Simulation summary

Y- and P-codoped o-Hf0.5Zr0.5O2 (Pca2₁), Y at 3.12% and P at 3.12% of the cation sublattice, unstressed, disorder represented by a single Hf15Zr15YPO64 quasirandom cell by DFT (LDA) (remark: not checked against measurements) => Hill bulk modulus 216 GPa, Hill shear modulus 103 GPa
non-centrosymmetric orthorhombic Pca21 ZrO2 co-substituted with N on 3.12% of the anion positions and Cl on 3.12% of the anion positions, supercell of Zr32O60N2Cl2, σ_ij = 0 for all components by DFT-PBEsol (remark: not checked against measurements) => Hill bulk modulus 198 GPa, Hill shear modulus 98 GPa
monoclinic P21/c HfO2 co-doped with Sr (3.12%) and Ta (6.25%) on the cation sublattice, unstressed, disorder represented by a single Hf29Ta2SrO64 quasirandom cell by r²SCAN+rVV10 (remark: not checked against measurements) => Hill bulk modulus 182 GPa, Hill shear modulus 101 GPa
Sc- and Mo-codoped o-ZrO2 (Pca2₁), Sc at 12.5% and Mo at 6.25% of the cation sublattice, unstressed, disorder represented by a single Zr26Sc4Mo2O64 quasirandom cell by DFT-PBEsol (remark: not checked against measurements; uncertain, as one strain is very soft) => Hill bulk modulus 177 GPa, Hill shear modulus 92 GPa
monoclinic (P21/c) HfO2 with Y on 3.12% of the cation sites and H on 1.56% of the anion sites, stress-free, one quasi-random Hf31YO63H cell by r²SCAN+rVV10 (remark: not checked against measurements) => Hill bulk modulus 194 GPa, Hill shear modulus 102 GPa
polar orthorhombic (Pca21) Hf0.5Zr0.5O2 with K on 6.25% of the cation sites and compensating vacancies on 4.69% of the O sites, stress-free, one quasi-random Hf15Zr15K2O61 cell by DFT (LDA) (remark: not checked against measurements; a more distorted form of the stress-free polar phase is lower) => Hill bulk modulus 197 GPa, Hill shear modulus 95 GPa
polar Pca2₁ phase of Hf0.75Zr0.25O2 with 12.5 cat.% Gd and compensating vacancies on 3.12% of O sites, unstressed, disorder represented by a single Hf21Zr7Gd4O62 quasirandom cell by DFT (LDA) (remark: not checked against measurements) => Hill bulk modulus 222 GPa, Hill shear modulus 93 GPa
polar orthorhombic ZrO2 (space group Pca2_1) with 3.12% of the cations replaced by Y and 1.56% of the anions replaced by Cl, unstressed, disorder represented by a single Zr31YO63Cl quasirandom cell by hybrid DFT (HSE06) (remark: not checked against measurements) => Hill bulk modulus 197 GPa, Hill shear modulus 104 GPa
monoclinic P21/c Hf0.5Zr0.5O2 co-doped with Y (6.25%) and P (6.25%) on the cation sublattice, unstressed, disorder represented by a single Hf14Zr14Y2P2O64 quasirandom cell by r²SCAN+rVV10 (remark: not checked against measurements) => Hill bulk modulus 184 GPa, Hill shear modulus 82 GPa
Pca2_1 HfO2:(Y,Ce) with 6.25% Y and 3.12% Ce on the cation sublattice and 1.56% charge-compensating V_O on the O sublattice, unstressed, disorder represented by a single Hf29Y2CeO63 quasirandom cell by DFT-PBEsol (remark: not checked against measurements) => Hill bulk modulus 211 GPa, Hill shear modulus 101 GPa
Ge-substituted Pca2₁ Hf0.75Zr0.25O2, 6.25% of cation sites, unstressed, disorder represented by a single Hf23Zr7Ge2O64 quasirandom cell by DFT (r2SCAN) (remark: not checked against measurements; uncertain, as one strain is very soft) => Hill bulk modulus 183 GPa, Hill shear modulus 94 GPa
Ge- and Sn-codoped o-ZrO2 (Pca2₁), Ge at 6.25% and Sn at 6.25% of the cation sublattice, unstressed, disorder represented by a single Zr28Ge2Sn2O64 quasirandom cell by DFT (LDA) (remark: not checked against measurements; uncertain, as one strain is very soft) => Hill bulk modulus 198 GPa, Hill shear modulus 93 GPa
polar Pca2₁ phase of ZrO2 with 18.8 cat.% Tb and compensating vacancies on 4.69% of O sites, unstressed, disorder represented by a single Zr26Tb6O61 quasirandom cell by hybrid DFT (HSE06) (remark: not checked against measurements; the polar phase is strongly distorted; a more distorted form of the stress-free polar phase is lower) => Hill bulk modulus 188 GPa, Hill shear modulus 81 GPa
tetragonal (P42/nmc) HfO2 with Al on 3.12% of the cation sites, Sc on 3.12% of the cation sites and compensating vacancies on 1.56% of the O sites, stress-free, one quasi-random Hf30AlScO63 cell by r²SCAN+rVV10 (remark: not checked against measurements; the tetragonal cell is distorted, and is tetragonal only on average) => Hill bulk modulus 185 GPa, Hill shear modulus 77 GPa